First-principles data

Q: What does rev-vdW-DF2 give for the elementary step Si3H8* → SiH3SiH2* + SiH3* on NiSi(111) (Ni/Si termination) precovered with 1.3 N,N'-diisopropylacetamidinate per nm² (1.54 nm² cell, iPr-amd: N,N'-diisopropylacetamidinate) (remark: the layer rearranges into a higher form than its reference, and a lower one may exist)?
A: The Si-Si distance in the transition state (breaking bond) is 2.55 Å, the magnitude of the transition state's imaginary frequency (rigid slab) is 123 cm-1, the net Bader charge on the adsorbate in the transition state is -0.21 e and the zero-point correction to the forward barrier is -0.09 eV.